With r2SCAN+rVV10, we obtain for a free-standing fluorite (Fm-3m) CeO₂(111) slab with 6 cation layers (dopants in the second cation layer: 2 Gd for Ce and 1 O vacancy in a bare 1×2 cell of 102 Å²) (remark: this method missed its lab check) an E_seg relative to the slab center (negative favors segregation) of -0.159 eV per Gd.
With PBEsol on r2SCAN+rVV10 geometries, we obtain for a freestanding (101)-oriented tetragonal Hf₀.₅Zr₀.₅O₂ (P42/nmc) thin film with a thickness of 6 cation layers (indexed on a 3.6 × 3.6 × 5.2 Å cell, Hf and Zr in alternate planes, with 2 H2O taken up on each face, doped with 2 Gd for Hf and 1 O vacancy per 45 Å² cell, dopants in the outermost cation layer at the face with the higher vacuum level before doping) (remark: the same calculation in r2SCAN+rVV10 missed its lab check) an E_seg relative to the slab center (negative favors segregation) of -0.280 eV per Gd.